Crystal & Symmetry & Theory & Remark & Result \\
\hline
BaSrCdAs2 & Cmc21 & r2SCAN+D3(BJ)-ATM & without LO-TO splitting & top optical phonon 178 cm⁻¹ \\
In2Ni & Fm-3m, No. 225 & MS2 & - & volume 19.1 Å³ per atom \\
GaAlPN & Pmm2 & PET-MAD-S 1.6 (machine-learned potential) & without LO-TO splitting & top optical phonon 576 cm⁻¹ \\
InAl2 & Pmmn, No. 59 & DFT (LDA) & - & density of states within about 0.2 eV of the Fermi level 0.445 states/eV per atom \\